Simulation summary

Crystal & Case & Functional & Remark & Result \\
\hline
bare W(110) & reaction [C5HF6O2]* + Mo(CO)6 → [C5HF6O2]Mo(CO)5* + CO at a full inhibitor layer of hexafluoroacetylacetone (enol) (bound by Hhfac → C5HO2F6* + ½ H2; 2.0 per nm²), 1.48 nm² cell, gas at 10 Pa & transition-state theory on rev-vdW-DF2//r2SCAN+rVV10 & not checked against measurements; from a constrained structure, not a true saddle; other bonds change too; the top may be a constrained point on the way into the layer; with estimated vibrations & log10(r_net / s⁻¹) per site at 150 °C, competing reactions neglected -8.5; log10(r_net / s⁻¹) per site at 250 °C, competing reactions neglected -7.3; log10(r_net / s⁻¹) per site at 350 °C, competing reactions neglected -6.4 \\
amorphous SiO2 with 4.1 OH per nm² & reaction [C11H19O2]* + Hf(NMe2)4 → NMe2* + [C11H19O2]Hf(NMe2)3 (Hf(NMe2)4 = tetrakis(dimethylamido)hafnium) at a full inhibitor layer of 2,2,6,6-tetramethyl-3,5-heptanedione (enol) (bound by Hthd + OH* → C11H19O2* + H2O; 1.4 per nm²), 1.45 nm² cell, gas at 10 Pa & transition-state theory on r2SCAN+rVV10 & not checked against measurements; a higher saddle may lie on the way; one patch of a glass that a learned potential made; the reference layer relaxed to a lower form; the slab has a lower form; with estimated vibrations & log10(r_net / s⁻¹) per site at 150 °C, competing reactions neglected -34.7; log10(r_net / s⁻¹) per site at 250 °C, competing reactions neglected -29.1; log10(r_net / s⁻¹) per site at 350 °C, competing reactions neglected -25.3 \\
amorphous MoO₃ with 4.1 × 10¹⁴ OH/cm² (model of Mo native oxide) & reaction O-H* + MoO2Cl2 → O-MoO2Cl* + HCl at a full inhibitor layer of butylphosphonic acid (bound by BuPO3H2 + OH* → PC4H10O3* + H2O; 3.4 per nm²), less one molecule per cell,, surface cell area 1.46 nm², p = 10 Pa & transition-state theory on ωB97M-V//r2SCAN+rVV10 & not checked against measurements; from a constrained structure, not a true saddle; one patch of a glass that a learned potential made; the products lie above the transition state; the reference layer relaxed to a lower form; with estimated vibrations & log10(r_net / s⁻¹) per site at 250 °C, competing reactions neglected -1.1; log10(r_net / s⁻¹) per site at 400 °C, competing reactions neglected -1.1; log10(r_net / s⁻¹) per site at 550 °C, competing reactions neglected -1.1 \\
amorphous Al2O3 with 7.2 OH per nm² & reaction O-H* + MoOCl4 → O-MoOCl3* + HCl at a full inhibitor layer of acetic acid (bound by AcOH + OH* → C2H3O2* + H2O; 5.4 per nm²), 1.11 nm² cell, gas at 10 Pa & transition-state theory on optB88-vdW//r2SCAN+rVV10 & not checked against measurements; one patch of a glass that a learned potential made; the reference layer relaxed to a lower form; the slab has a lower form; with estimated vibrations & log10(r_net / s⁻¹) per site at 250 °C, competing reactions neglected -18.8; log10(r_net / s⁻¹) per site at 400 °C, competing reactions neglected -14.7; log10(r_net / s⁻¹) per site at 550 °C, competing reactions neglected -12.1 \\
amorphous InGaZnO₄ surface bearing 6.9 OH groups per nm² & reaction C4H9S* → C4H8 + S* + H* at a full inhibitor layer of butanethiol (bound by BuSH + OH* → C4H9S* + H2O; 5.2 per nm²), surface cell area 1.16 nm² & transition-state theory on optB88-vdW//r2SCAN+rVV10 & r2SCAN+rVV10 missed its lab check on layers' densities and losses; one patch of a glass that a learned potential made; other bonds change too; the loss may only thin the layer; the slab has a lower form; with estimated vibrations & log10(r_net / s⁻¹) per site at 150 °C, competing reactions neglected -7.9; log10(r_net / s⁻¹) per site at 250 °C, competing reactions neglected -3.9; log10(r_net / s⁻¹) per site at 350 °C, competing reactions neglected -1.2; log10(r_net / s⁻¹) per site at 450 °C, competing reactions neglected 0.8 \\
amorphous Si3N4 with 4.3 NH2 and 4.3 NH per nm² & reaction N-H* + AlMe3 → N-AlMe2* + CH4 (AlMe3 = trimethylaluminium), 1.16 nm² cell, gas at 10 Pa & transition-state theory on HSE06-D3(BJ)//r2SCAN+rVV10 & r2SCAN+rVV10 missed its lab check on sticking probabilities; its edge-sharing tetrahedra may be unusually reactive; one patch of a glass that a learned potential made; the slab has a lower form & log10(r_net / s⁻¹) per site at 150 °C, competing reactions neglected 0.7; log10(r_net / s⁻¹) per site at 250 °C, competing reactions neglected 2.9; log10(r_net / s⁻¹) per site at 350 °C, competing reactions neglected 3.4; log10(r_net / s⁻¹) per site at 450 °C, competing reactions neglected 2.7 \\
clean Ru(0001) & reaction RuCpEt(CO)2 → C9H9O2Ru* + H* (by C-H scission; RuCpEt(CO)2 = dicarbonyl(cyclopentadienyl)(ethyl)ruthenium) at a full inhibitor layer of acetylacetone (enol) (bound by Hacac → C5H7O2* + ½ H2; 2.5 per nm²), less one molecule per cell,, surface cell area 1.57 nm², p = 10 Pa & transition-state theory on r2SCAN+rVV10 & not checked against measurements; assumes that the H is carried off; with estimated vibrations & log10(r_net / s⁻¹) per site at 150 °C, competing reactions neglected 4.2; log10(r_net / s⁻¹) per site at 250 °C, competing reactions neglected 4.2; log10(r_net / s⁻¹) per site at 350 °C, competing reactions neglected 4.1 \\
amorphous Ta₂O₅ surface bearing 4.7 OH groups per nm² & reaction O-H* + Ru(dmbd)(CO)3 → O-Ru(CO)3(dmbd·H)* (Ru(dmbd)(CO)3 = tricarbonyl(2,3-dimethylbutadiene)ruthenium), surface cell area 1.27 nm², p = 10 Pa & transition-state theory on rev-vdW-DF2//r2SCAN+rVV10 & this method missed its lab check on sticking probabilities; a lower path may exist; one patch of a glass that a learned potential made; the product can fall back, so it assumes a further step that takes 1 s; the slab has a lower form & log10(r_net / s⁻¹) per site at 150 °C, competing reactions neglected -4.8; log10(r_net / s⁻¹) per site at 250 °C, competing reactions neglected -6.8; log10(r_net / s⁻¹) per site at 350 °C, competing reactions neglected -8.1; log10(r_net / s⁻¹) per site at 450 °C, competing reactions neglected -9.1 \\
amorphous HfO₂ surface bearing 6.7 OH groups per nm² & reaction HfCl4 → HfCl3* + Cl* at a full inhibitor layer of trimethoxy(propyl)silane (bound by Si(nPr)(OMe)3 + H* → SiC5H13O2* + CH4O; 2.5 per nm²), less one molecule per cell,, surface cell area 1.19 nm², p = 10 Pa & transition-state theory on ωB97M-V//r2SCAN+rVV10 & not checked against measurements; from a constrained structure, not a true saddle; one patch of a glass that a learned potential made; the product can fall back, so it assumes a further step that takes 1 s; with estimated vibrations & log10(r_net / s⁻¹) per site at 150 °C, competing reactions neglected -6.1; log10(r_net / s⁻¹) per site at 250 °C, competing reactions neglected -4.8; log10(r_net / s⁻¹) per site at 350 °C, competing reactions neglected -4.0 \\
clean Cu(111) & reaction [C6H6N]* + SiH2I2 → I* + [C6H6N]SiH2I at a full inhibitor layer of aniline (bound by aniline → C6H6N* + ½ H2; 5.4 per nm²), less one molecule per cell,, surface cell area 1.48 nm², p = 10 Pa & transition-state theory on optB88-vdW//r2SCAN+rVV10 & not checked against measurements; from a constrained structure, not a true saddle; the top may be a constrained point on the way into the layer; with estimated vibrations & log10(r_net / s⁻¹) per site at 250 °C, competing reactions neglected -6.7; log10(r_net / s⁻¹) per site at 400 °C, competing reactions neglected -5.0; log10(r_net / s⁻¹) per site at 550 °C, competing reactions neglected -3.8 \\
native cobalt oxide, modelled as wurtzite CoO(0001) with 5.7 bridging OH/nm² & reaction BuSH → SBu* + H* (by S-H scission; BuSH = butanethiol), surface cell area 1.40 nm², p = 10 Pa & transition-state theory on HSE06-D3(BJ)//r2SCAN+rVV10 & r2SCAN+rVV10 missed its lab check on sticking probabilities; a lower path may exist; an unconfirmed saddle; includes a rearrangement of the surface; the product can fall back, so it assumes a further step that takes 1 s; with estimated vibrations & log10(r_net / s⁻¹) per site at 150 °C, competing reactions neglected 4.4; log10(r_net / s⁻¹) per site at 250 °C, competing reactions neglected 2.2; log10(r_net / s⁻¹) per site at 350 °C, competing reactions neglected -0.4; log10(r_net / s⁻¹) per site at 450 °C, competing reactions neglected -2.2 \\
AlN(0001) with θ(NH₂) = 0.75 and θ(NH₃) = 0.25 per top-layer Al atom & reaction NH2* + AcOH → OAc* + NH3 (AcOH = acetic acid), surface cell area 1.00 nm², p = 10 Pa & transition-state theory on optB88-vdW//r2SCAN+rVV10 & r2SCAN+rVV10 missed its lab check on sticking probabilities; a lower path may exist; the polar slab has an unscreened field; with estimated vibrations & log10(r_net / s⁻¹) per site at 150 °C, competing reactions neglected -27.8; log10(r_net / s⁻¹) per site at 250 °C, competing reactions neglected -22.5; log10(r_net / s⁻¹) per site at 350 °C, competing reactions neglected -18.9; log10(r_net / s⁻¹) per site at 450 °C, competing reactions neglected -16.3 \\
TiN(100) (clean surface) & reaction [C4H9S]* + MoF6 → F* + [C4H9S]MoF5* at a full inhibitor layer of butanethiol (bound by BuSH → C4H9S* + ½ H2; 5.6 per nm²), surface cell area 1.78 nm², p = 10 Pa & transition-state theory on optB88-vdW//r2SCAN+rVV10 & not checked against measurements; from a constrained structure, not a true saddle; in the adsorbed product the ligand only bridges to the surface; its electronic state is in doubt; other bonds change too; the adsorbed precursor is ionized, so this holds only at about one per cell; the reference layer relaxed to a lower form; the top may be a constrained point on the way into the layer; with estimated vibrations & log10(r_net / s⁻¹) per site at 250 °C, competing reactions neglected -9.7; log10(r_net / s⁻¹) per site at 400 °C, competing reactions neglected -7.5; log10(r_net / s⁻¹) per site at 550 °C, competing reactions neglected -8.2 \\
hydroxylated m-ZrO₂(1̄11), bridging OH coverage 4.5 nm⁻² & reaction C4H9S* + H* → BuSH at a full inhibitor layer of butanethiol (bound by BuSH + OH* → C4H9S* + H2O; 3.0 per nm²), surface cell area 1.33 nm² & transition-state theory on ωB97M-V//r2SCAN+rVV10 & r2SCAN+rVV10 missed its lab check on layers' densities and losses; the loss may only thin the layer & log10(r_net / s⁻¹) per site at 150 °C, competing reactions neglected -5.0; log10(r_net / s⁻¹) per site at 250 °C, competing reactions neglected -0.5; log10(r_net / s⁻¹) per site at 350 °C, competing reactions neglected 2.5; log10(r_net / s⁻¹) per site at 450 °C, competing reactions neglected 4.7 \\
clean Mo(110) & reaction [C2H5O]* + Ru(EtCp)2 → EtCp* + [C2H5O]Ru(EtCp) (Ru(EtCp)2 = bis(ethylcyclopentadienyl)ruthenium) at a full inhibitor layer of ethanol (bound by EtOH → C2H5O* + ½ H2; 5.9 per nm²), less one molecule per cell,, surface cell area 1.54 nm², p = 10 Pa & transition-state theory on optB88-vdW//r2SCAN+rVV10 & not checked against measurements; a lower path may exist; from a constrained structure, not a true saddle; the final products' energy is unknown; the reference layer relaxed to a lower form; with estimated vibrations & log10(r_net / s⁻¹) per site at 150 °C, competing reactions neglected -42.2; log10(r_net / s⁻¹) per site at 250 °C, competing reactions neglected -34.4; log10(r_net / s⁻¹) per site at 350 °C, competing reactions neglected -29.1 \\
native oxide of tungsten, modeled as amorphous WO₃ with 4.1 OH per nm² & reaction OH* + H2 → H* + H2O, surface cell area 1.46 nm², p = 10 Pa & transition-state theory on HSE06-D3(BJ)//r2SCAN+rVV10 & r2SCAN+rVV10 missed its lab check on barriers; an upper limit; from a constrained structure, not a true saddle; one patch of a glass that a learned potential made; with estimated vibrations & log10(r_net / s⁻¹) per site at 150 °C, competing reactions neglected -14.8; log10(r_net / s⁻¹) per site at 250 °C, competing reactions neglected -11.2; log10(r_net / s⁻¹) per site at 350 °C, competing reactions neglected -8.8; log10(r_net / s⁻¹) per site at 450 °C, competing reactions neglected -7.0 \\
bare Pt(111) & reaction MoOF4 → MoOF3* + F*, 1.07 nm² cell, gas at 10 Pa & transition-state theory on r2SCAN+rVV10 & this method missed its lab check on sticking probabilities; its electronic state is in doubt; the product can fall back, so it assumes a further step that takes 1 s; the product is barely a minimum & log10(r_net / s⁻¹) per site at 150 °C, competing reactions neglected -13.4; log10(r_net / s⁻¹) per site at 250 °C, competing reactions neglected -13.1; log10(r_net / s⁻¹) per site at 350 °C, competing reactions neglected -12.9; log10(r_net / s⁻¹) per site at 450 °C, competing reactions neglected -12.8 \\
Si₀.₅Ge₀.₅(100)-2×1 surface with one chlorine atom bonded to each end of every dimer & reaction Cl* + SiH2Cl2 → H* + SiHCl3, surface cell area 1.22 nm², p = 10 Pa & transition-state theory on ωB97M-V//r2SCAN+rVV10 & r2SCAN+rVV10 missed its lab check on sticking probabilities; one random arrangement of the alloy & log10(r_net / s⁻¹) per site at 150 °C, competing reactions neglected -14.0; log10(r_net / s⁻¹) per site at 250 °C, competing reactions neglected -11.3; log10(r_net / s⁻¹) per site at 350 °C, competing reactions neglected -9.5; log10(r_net / s⁻¹) per site at 450 °C, competing reactions neglected -8.1 \\
amorphous TiO₂ surface bearing 4.1 OH groups per nm² & reaction O-[C4H12NSi]* + HfCl4 → O-HfCl3* + [C4H12NSi]Cl* at a full inhibitor layer of bis(dimethylamino)dimethylsilane (bound by SiMe2(NMe2)2 + H* → SiC4H12N* + C2H7N; 2.0 per nm²), less one molecule per cell,, surface cell area 1.46 nm², p = 10 Pa & transition-state theory on r2SCAN+rVV10 & not checked against measurements; a higher saddle may lie on the way; one patch of a glass that a learned potential made; the product can fall back, so it assumes a further step that takes 1 s; with estimated vibrations & log10(r_net / s⁻¹) per site at 150 °C, competing reactions neglected -10.2; log10(r_net / s⁻¹) per site at 250 °C, competing reactions neglected -8.3; log10(r_net / s⁻¹) per site at 350 °C, competing reactions neglected -7.2 \\
clean Co(0001) & reaction [C5H14NSi]* + CoCp2 → C5H5* + [C5H14NSi]Co(C5H5)* (CoCp2 = bis(cyclopentadienyl)cobalt) at a full inhibitor layer of (dimethylamino)trimethylsilane (bound by SiMe3(NMe2) → SiC5H14N* + ½ H2; 2.0 per nm²), less one molecule per cell,, surface cell area 1.47 nm², p = 10 Pa & transition-state theory on rev-vdW-DF2//r2SCAN+rVV10 & not checked against measurements; from a constrained structure, not a true saddle; the final products' energy is unknown; with estimated vibrations & log10(r_net / s⁻¹) per site at 150 °C, competing reactions neglected -23.7; log10(r_net / s⁻¹) per site at 250 °C, competing reactions neglected -19.2; log10(r_net / s⁻¹) per site at 350 °C, competing reactions neglected -16.3 \\
Si(100)-(2×1) with H-Si-Si-H surface dimers (one H per dimer atom) & reaction Mo(cht)(CO)3 → Mo(cht)(CO)2* + CO (Mo(cht)(CO)3 = tricarbonyl(cycloheptatriene)molybdenum), surface cell area 1.18 nm², p = 10 Pa & transition-state theory on ωB97M-V//r2SCAN+rVV10 & r2SCAN+rVV10 missed its lab check on sticking probabilities; with estimated vibrations & log10(r_net / s⁻¹) per site at 150 °C, competing reactions neglected -13.1; log10(r_net / s⁻¹) per site at 250 °C, competing reactions neglected -10.8; log10(r_net / s⁻¹) per site at 350 °C, competing reactions neglected -9.1; log10(r_net / s⁻¹) per site at 450 °C, competing reactions neglected -8.0 \\